Calculated properties

ωB97M-V/SMD//B3LYP-D4 with no outer waters and a literature proton hydration energy gives the aqueous equilibrium [CoCl4(H2O)2]⁻ ⇌ [CoCl4(OH)]²⁻ + H2O + H⁺ (remark: this method missed its lab check; the method's mean absolute error on like measurements is 4.1 log units; a closed shell was kept, though an open one is lower; a structure keeps a stray imaginary mode) a pKa (25 °C) of 5.2 and a standard Gibbs energy of reaction (Δ_rG°) at 25 °C of 29.7 kJ mol⁻¹.
r2SCAN+rVV10 gives benzene adsorbed on TiN(111), with a full layer of O in the places of the next N (1.08 intact molecules per nm²) (remark: an idealized termination) a Q_Bader(adsorbate), net of 0.05 e and a ΔΦ_ads of -0.13 eV.
r²SCAN predicts that a freestanding 1.5-nm-diameter nanowire oriented along the [100] direction of nickel silicide (NiSi) (space group Pnma) (76-atom Ni38Si38 repeat unit, axial transport at 300 K) (remark: not checked against measurements; the k-mesh may miscount a channel) has a conductance in the ballistic limit (Fermi energy shifted by -0.2 eV) of 7.48 G₀, a conductance in the ballistic limit (Fermi energy shifted by -0.1 eV) of 8.49 G₀, a conductance in the ballistic limit (Fermi energy shifted by +0.1 eV) of 8.28 G₀ and a conductance in the ballistic limit (Fermi energy shifted by +0.2 eV) of 7.87 G₀.
ωB97X-D3(BJ) gives gaseous TeOCl2⁻ (doublet, anion of: dichlorooxotellurium) a distance between Te and O of 1.798 Å, a Te–Cl distance (center to ligand) of 2.566 Å, a Cl-Te-Cl bond angle of 168 ° and a Cl–Te–O valence angle of 96 °.
binary-encounter-Bethe (BEB) theory on Hartree-Fock orbitals with an ωB97M-V threshold gives gaseous TeCl(NH2) (name: amidochlorotellurium) (remark: not checked against measurements) an electron-impact TICS at 70 eV of 10.5 Å², an electron-impact TICS at 100 eV of 9.94 Å², an electron-impact TICS at 200 eV of 7.55 Å², an electron-impact TICS at 500 eV of 4.28 Å² and an electron-impact TICS at 1000 eV of 2.56 Å².
scalar-relativistic PBE0 predicts that an isolated pair of neutral Ca and Pd atoms (lowest electronic state found, relative to the separate atoms) (remark: not checked against measurements) has a pair potential V(r) at r = 0.25 Å of 9567.4 eV, a pair potential V(r) at r = 0.3 Å of 6384.5 eV, a pair potential V(r) at r = 0.35 Å of 4308.8 eV, a pair potential V(r) at r = 0.4 Å of 3007.0 eV, a pair potential V(r) at r = 0.45 Å of 2169.3 eV and a pair potential V(r) at r = 0.5 Å of 1604.2 eV.
r2SCAN+rVV10 predicts that a free-standing (111) film of 5 cation layers cut from polar orthorhombic (Pca21) HfO2 (polar axis c, 1×2 cell, with 3 × (OH⁻ added on the positive face and H⁺ added on the negative face) per 90 Å² cell) (remark: not checked against measurements) has a mean cation–O bond length for 2-coordinate O on the negatively polarized surface of 2.00 Å, a mean net atomic charge from Bader analysis for oxygen bonded to 2 cations on the face at the negative end of the polarisation of -1.28 e, a mean cation–O bond length for 3-coordinate O on the negatively polarized surface of 2.15 Å, a mean net atomic charge from Bader analysis for oxygen bonded to 3 cations on the face at the negative end of the polarisation of -1.34 e, a mean cation–O bond length for 4-coordinate O on the negatively polarized surface of 2.17 Å and a mean net atomic charge from Bader analysis for oxygen bonded to 4 cations on the face at the negative end of the polarisation of -1.33 e.
B2GP-PLYP-D3(BJ)//ωB97X-D3(BJ) gives gaseous SF3 (name: sulfur trifluoride) an adiabatic ionisation potential (AIP) of 8.36 eV and an adiabatic EA of 2.93 eV.
r²SCAN predicts that t-phase (P42/nmc) HfO2 with Y and Ti dopants on 6.25% and 3.12% of the cation sites and compensating vacancies on 1.56% of the O sublattice (fully relaxed, single Hf29Y2TiO63 SQS) (remark: the same calculation in r2SCAN+rVV10 missed its lab check) has an energy above the polar orthorhombic phase (Pca2_1) of 28.7 meV per formula unit.
HSE06-D3(BJ)//r2SCAN+rVV10 gives the etch reaction ZnF2(s) + 2 HBr(g) → ZnBr2(g) + 2 HF(g) of bulk ZnF2 (space group P42/mnm) (remark: only r2SCAN+rVV10 has a lab check's verdict) an overall reaction energy, normalized per atom removed of 0.75 eV.
B2GP-PLYP-D3(BJ)//ωB97X-D3(BJ) predicts that the electron-induced ion-pair dissociation of gaseous CrO2Cl(NH2) into NH2⁺ and CrO2Cl⁻ (remark: not checked against measurements; the double hybrid and the other functionals disagree) has a 0 K thermochemical threshold energy of 12.20 eV.
DD-RSH-CAM gives substitutional Pd on the In site (Pd_{In}) in zinc-blende InAs (space group F-43m) (remark: spin-orbit coupling matters here, and is left out; less sure for a partly filled d or f shell; a lower state may be missing; a charge may not be stable; this method missed its lab check) a charge-state transition level (0/−) referenced to the VBM of 0.48 eV and a charge-state transition level (0/−) under the CBM of 0.06 eV.
r²SCAN gives SnO2 (P42/mnm) with a substitutional bromine concentration of 1.1×10²¹ cm⁻³ (2.08% of the oxygen positions) (periodic array of neutral dopants, at the undoped r2SCAN lattice, site symmetry m, no spin-orbit coupling) (remark: not checked against measurements; another form is close in energy, and other methods may prefer it) an E_F − E_C of 1.291 eV.
ωB97M-V/C-PCM//B3LYP-D4 predicts that the reaction SiF3-OSi(OH)3 + HF + CH3COOH (aq, Si-O cleavage, SiO2 cluster model) (3 more waters included explicitly, 1 mol dm⁻³ etchant with its components already associated, proceeds associatively) (remark: this method missed its lab check) has a G(INT3, adduct) − G(separated reactants) at 25 °C of 11.2 kJ mol⁻¹, a free energy of the Si–O bond-breaking transition state TS4 relative to the isolated reactants at 25 °C of 28.8 kJ mol⁻¹ and a ΔG_PC relative to isolated reactants (T = 25 °C) of 27.2 kJ mol⁻¹.
PBEsol + Landauer transport gives Sn substituting for Si at the Σ11 (113)[1-10] symmetric tilt grain boundary in fluorite CoSi2 (areal solute density 1.07 atoms/nm²) (remark: the same calculation in r2SCAN missed its lab check on pure metals' clean boundaries; may not be converged) a solute-induced increase in specific grain boundary resistance of -0.010 fΩ m², an area-normalized resistance of 1.86 fΩ m², a mean electron reflectivity of 60.1 % and a ballistic Landauer conductance per unit area of 0.3234 ×10¹⁵ S/m².
B3LYP-D4/C-PCM predicts that the second intermediate in the cleavage of the Ge–Si bond of the SiGe cluster model Ge(SiH3)(OH)2-SiH3 by OH⁻ in aqueous solution (3 further explicit waters, etchant at 1 mol/L, associative path; at this point: with the bond broken and a new group on the center) has an interatomic distance r(Ge-Si) for the bond to the departing group of 4.176 Å.
rev-vdW-DF2//r2SCAN+rVV10 predicts that the etch step (*O)3SiF + HF(g) + HF(g) → (*O)2SiF2 + *OH + HF(g) (HF breaking the Si-O back bond, with a second HF as the proton's relay) on α-cristobalite SiO2(101) with 4.9 F per nm² (1.63 nm² cell) (remark: not checked against measurements) has a co-adsorption energy of the two reactant molecules (negative if bound) of -0.61 eV, an E(separated products) − E(separated reactants) of 0.19 eV, a ΔE on going from isolated reactants to isolated products at the preferred site among those tested of -0.30 eV and an energy of the adsorbed products relative to the separated reactants of -0.12 eV.
transition-state theory on ωB97M-V//r2SCAN+rVV10 predicts that the reaction O-SnMe3* + H2O → O-SnMe2(OH)* + CH4 (co-reactant's ligand exchange; following O-H* + SnMe4 → O-SnMe3* + CH4; the grafted Sn is bonded to one O of the surface) on amorphous InGaZnO4 with 6.9×10¹⁴ OH/cm² (lateral cell area of 1.16 nm²) (remark: r2SCAN+rVV10 missed its lab check on barriers; a lower path may exist; one patch of a glass that a learned potential made) has a log10 of the number of barrier crossings per second per free site from the gas at 1 Torr, 100 °C of -11.6, a log10 of the number of barrier crossings per second per free site from the gas at 1 Torr, 200 °C of -8.8, a log10 of the number of barrier crossings per second per free site from the gas at 1 Torr, 300 °C of -7.0, a log10 of the number of barrier crossings per second per free site from the gas at 1 Torr, 400 °C of -5.6, a log10(k/s⁻¹) from the adsorbed state at 100 °C of -10.7 and a log10(k/s⁻¹) from the adsorbed state at 200 °C of -5.8.
HSE06 gives F on O's site in amorphous Ga-Zn oxide (Ga:Zn = 2:1) (at an O site originally bonded to Ga at 1.86 Å, Ga at 1.92 Å, Ga at 2.02 Å, Fermi level at the conduction band minimum, against ½F2 and ½O2) (remark: a learned potential made the glass; not checked against measurements; one site in one model) a formation energy at charge +1 of -0.28 eV and a formation energy at charge -1 of -0.21 eV.
ωB97M-V//ωB97X-D3(BJ) predicts that the gas-phase ion-pair formation e⁻ + PMe2(NCO) → PMe2⁺ + NCO⁻ + e⁻ (remark: not checked against measurements) has a 0 K thermochemical threshold energy of 8.19 eV.
rev-vdW-DF2 predicts that Br in place of one Ir atom 4.4 Å below the Ir(111) surface (remark: this method missed its lab check on pure metals) has a Br_Ir defect formation energy with chemical potentials fixed by gas-phase HBr minus ½ H2 for Br and the elemental solid for Ir of 4.66 eV.
r2SCAN + one-dimensional multiphonon theory with HSE06 coupling predicts that substitutional Pt on the Hf site (Pt_{Hf}) in ordered Hf0.5Zr0.5O2 (space group Pc) (total magnetic moment 1 μB for q = -3 and 0 μB for q = -4) (remark: it has rearranged away from the named sites; one charge is never the lowest (negative U); one vibration describes it poorly; the host also self-traps holes; other routes probably dominate; such values missed their lab check badly, and real capture can be far faster) has a direct MPE hole capture cross section at 300 K (initial charge -4) of 2.4e-23 cm².
r2SCAN with HSE06 band edges gives substitutional C on the Zr site (C_{Zr}) in m-ZrO2 (remark: a charge may not be stable; the host's gap may be too narrow; the carriers probably lie mostly on the host's atoms) a charge-state transition level (0/−) referenced to the VBM of 4.42 eV and a charge-state transition level (0/−) under the CBM of 0.79 eV.
ωB97X-D3(BJ) predicts that the gas-phase abstraction Pt(CH3)3Cp + OH → Pt(CH2)(CH3)2Cp + H2O has a q_Hirshfeld(Pt) in product 1 of 0.50 e, an O-H distance (new bond, second product) of 0.96 Å, a second-product Mayer bond order for the newly created O–H bond of 1.00 and a Hirshfeld (stockholder) charge on the second product's O atom of -0.33 e.